Simulation summary

crystal  system  method  remark  initial-state O 1s binding-energy shift (relative to its element's mean in the defect-free film) [eV]  initial-state O 1s binding-energy shift (relative to the same atom without the defect) [eV]
amorphous In-Ga-Zn oxide (In:Ga:Zn = 2:3:1)  O atom (bonded to 2 In, 1 Ga and 1 Zn; 2.69 Å from the defect) at an O vacancy holding one H (charge -1; as H on metal; the missing O was bonded to 1 In, 1 Ga and 1 Zn; nearest metals In at 1.8 Å, Zn at 2.1 Å, Ga at 2.3 Å, In at 3.2 Å and In at 3.3 Å)  r²SCAN  not checked against measurements; a learned potential made the glass; it may ionize in a larger cell; metals trap two of the electrons, and in HSE06 such forms are almost never as stable as charge +1; includes a lasting rearrangement of the glass; without the cell's charged background, about 0.2 eV higher per unit of positive charge; with the core hole its sign may differ  -0.36  0.02
In-Ga-Zn oxide (amorphous, 1:1:2 metal atomic ratio)  O atom (bonded to 1 In, 1 Ga and 1 Zn; 3.35 Å from the defect) at an O vacancy with one H 2.1 Å away (charge -1; as H on metal; the missing O was bonded to 1 Ga and 3 Zn; the metals nearest to the vacant site are Ga at 1.5 Å, Zn at 1.7 Å, Zn at 1.8 Å, Zn at 2.0 Å and Zn at 3.3 Å)  r²SCAN  not checked against measurements; a learned potential made the glass; it may ionize in a larger cell; metals trap two of the electrons, and in HSE06 such forms are almost never as stable as charge +1; without the cell's charged background, about 0.2 eV higher per unit of positive charge; with the core hole its sign may differ  -0.32  -0.09
amorphous Ga-Zn-O with Ga:Zn = 1:1  O atom (bonded to 2 Ga and 1 Zn; 3.16 Å from the defect) at interstitial H (charge -1; as H on metal; nearest metals Zn at 1.6 Å, Ga at 1.8 Å, Zn at 2.4 Å, Ga at 3.0 Å and Zn at 3.1 Å)  r²SCAN  not checked against measurements; a learned potential made the glass; usually not the lowest form at this charge; without the cell's charged background, about 0.2 eV higher per unit of positive charge; with the core hole its sign may differ  0.20  -0.08
amorphous Ga-Zn-O with Ga:Zn = 1:5  O atom (bonded to 4 Zn; 3.79 Å from the defect) at interstitial H (charge -1; as a hydroxyl; nearest metals Zn at 2.3 Å, Zn at 2.5 Å, Zn at 2.8 Å, Zn at 3.0 Å and Zn at 3.4 Å)  r²SCAN  not checked against measurements; a learned potential made the glass; metals trap two of the electrons, and in HSE06 such forms are almost never as stable as charge +1; includes a lasting rearrangement of the glass; without the cell's charged background, about 0.2 eV higher per unit of positive charge; with the core hole its sign may differ  -0.25  -0.15
amorphous Ga-Zn-O with Ga:Zn = 5:1  O atom (bonded to 4 Ga; 3.58 Å from the defect) at interstitial H (charge -1; as a hydroxyl; nearest metals Ga at 2.4 Å, Ga at 2.5 Å, Ga at 2.8 Å, Ga at 3.0 Å and Ga at 3.2 Å)  r²SCAN  not checked against measurements; a learned potential made the glass; metals trap two of the electrons; includes a lasting rearrangement of the glass; without the cell's charged background, about 0.2 eV higher per unit of positive charge; with the core hole its sign may differ  0.10  0.14
a-InGaZnO4 cooled at a rate of 3 × 10¹² K/s  O atom (bonded to 1 In, 2 Ga and 1 Zn; 3.37 Å from the defect) at an O vacancy with one H 3.6 Å away (charge -1; as H on metal; the missing O was bonded to 2 In and 1 Zn; the metals nearest to the vacant site are Zn at 1.4 Å, Ga at 1.5 Å, In at 2.4 Å, Zn at 2.9 Å and Zn at 3.5 Å)  r²SCAN  not checked against measurements; a learned potential made the glass; metals trap two of the electrons, and in HSE06 such forms are almost never as stable as charge +1; without the cell's charged background, about 0.2 eV higher per unit of positive charge; with the core hole its sign may differ  0.38  0.09
amorphous Ga-Zn-O with Ga:Zn = 1:2  O atom (bonded to 1 Ga and 2 Zn; 2.95 Å from the defect) at interstitial H (charge -1; as a hydroxyl; nearest metals Zn at 2.5 Å, Ga at 2.5 Å, Zn at 2.6 Å, Ga at 2.7 Å and Zn at 2.8 Å)  r²SCAN  not checked against measurements; a learned potential made the glass; it may ionize in a larger cell; metals trap two of the electrons, and in HSE06 such forms are almost never as stable as charge +1; without the cell's charged background, about 0.2 eV higher per unit of positive charge; with the core hole its sign may differ  -0.01  -0.03
In-Ga-Zn oxide (amorphous, 1:3:6 metal atomic ratio)  O atom (bonded to 1 Ga and 3 Zn; 2.64 Å from the defect) at an O vacancy holding two H (charge +2; as one H on metal and a hydroxyl; the missing O was bonded to 1 Ga and 3 Zn; nearest metals Ga at 1.6 Å, Zn at 2.1 Å, Zn at 2.1 Å, Zn at 2.6 Å and In at 3.4 Å)  r²SCAN  not checked against measurements; a learned potential made the glass; without the cell's charged background, about 0.2 eV higher per unit of positive charge; with the core hole its sign may differ  0.77  0.47